formula	case	functional	remark	result
OH-covered a-SiO2 with 4.1 OH nm⁻²	reaction O-H* + O-NbF4* → (O)2NbF3* + HF (later ligand exchange; following O-H* + NbF5 → O-NbF4* + HF; the grafted Nb is bonded to one O and one OH of the surface), periodic surface cell, 1.45 nm²	transition-state theory on r2SCAN+rVV10	this method missed its lab check on barriers; a lower path may exist; one patch of a glass that a learned potential made; the products lie above the transition state; the saddle may be that of another motion	lg(k/s⁻¹) at 100 °C -1.8; lg(k/s⁻¹) at 200 °C 1.5; lg(k/s⁻¹) at 300 °C 3.7; lg(k/s⁻¹) at 400 °C 5.2
Ge(100)-(2×1)-H with singly H-terminated dimer atoms	reaction Ge-H* + Zr(NMe2)4 → Ge-NMe2* + ZrH(NMe2)3 (ligand's swap with surface hydrogen), periodic surface cell, 1.28 nm²	transition-state theory on ωB97M-V//r2SCAN+rVV10	not checked against measurements; the products lie above the transition state	lg(k/s⁻¹), adsorbed state → TS, at 100 °C 0.2; lg(k/s⁻¹), adsorbed state → TS, at 200 °C 2.6; lg(k/s⁻¹), adsorbed state → TS, at 300 °C 4.1; lg(k/s⁻¹), adsorbed state → TS, at 400 °C 5.2